Computed values

Na2PtP (#194) | r2SCAN meta-GGA | shear modulus of elasticity: 26.1 GPa | elastic modulus (E): 65.8 GPa
Y2AgAu (#225) | r2SCAN meta-GGA | shear modulus of elasticity: 33 GPa | elastic modulus (E): 87 GPa